At the r²SCAN level, a neutral vacant hafnium site (VHf) in barium hafnium oxide Ba₂Hf₇O₁₆ (R3̄, No. 148) (at (0.0, 0.37, 0.88), Wyckoff 18f, μ_Hf at the Hf-rich limit) shows a formation enthalpy of 14.80 eV. At the r²SCAN+U+rVV10 level, Cl₃CrFTl₂ (Cmmm, No. 65) shows an effective mass of electrons along the crystallographic c axis of 0.29 m_e, a m_e* along a of 0.39 m_e and an effective mass of electrons along the crystallographic b axis of 0.44 m_e. At the HSE06 level, a vacancy of Ge next to a vacancy of Ge in diamond-cubic Ge (Fd-3m) (remark: another spin is within 0.1 eV) shows a μ_spin(q = 0) of 0 μ_B and a μ_spin(q = -1) of 1 μ_B. According to r²SCAN with HSE06 band edges, a niobium-on-tin antisite (NbSn) in barium tin niobium oxide Ba₆SnNb₄O₁₈ (R3̄m, No. 166) (remark: further charges may be stable) has a classical hole capture barrier (q = 0) of 4.98 eV. According to r²SCAN with HSE06 band edges, substitutional fluorine on the oxygen site (FO) in rock-salt BaO (growth conditions giving the lowest defect formation energy) (remark: further charges may be stable) has a defect formation energy at the valence band maximum (q = 0) of 0.23 eV. At the r²SCAN with HSE06 band edges level, substitutional hafnium on the niobium site (HfNb) in Wadsley–Roth Nb₉O₂₅P (I4̄, No. 82) (8g site at (0.11, 0.22, -0.01), under growth conditions most favorable to the defect) (remark: By its imaginary polar vibration the perfect crystal would distort at 0 K, and these numbers are for the undistorted form) shows a defect formation energy at the valence band maximum (q = -1) of 2.81 eV. At the r²SCAN + spin-orbit coupling level, the hafnium iron boride Hf₂Fe₅B₄ (Fmmm, No. 69) shows a magnetocrystalline anisotropy (MCA) of 0.19 meV per magnetic atom. At the r²SCAN level, the 197Au Mössbauer spectrum of Au₂Zn₈In intermetallic (C2/m, No. 12) shows a gold quadrupole splitting Δ of -2.02 mm/s, a main component V_zz of the EFG tensor at Au of -17.1 ×10²¹ V/m² and a (V_xx − V_yy)/V_zz at the Au site of 0.84. At the r²SCAN level, Sc₂CoNi₃ intermetallic (R3̄m, No. 166) shows a G of 54.1 GPa, an elastic modulus of 144 GPa and a universal elastic anisotropy (A_U) of 0.69. According to r²SCAN+U, the cobalt fluoride CoF₃ (P3₁21, No. 152) has a hole effective mass in the ab plane of 14 m_e. According to r²SCAN, BaCa₃N₁₂O₆Si₁₀ (P1, No. 1) (remark: signs depend on the cell's orientation) has a frequency-doubling coefficient d12 of -0.44 pm/V. At the r²SCAN+rVV10 shifted to the HSE06 gap level, C24H26N4S2 (P-1) shows a reciprocal dispersive power of 3.7.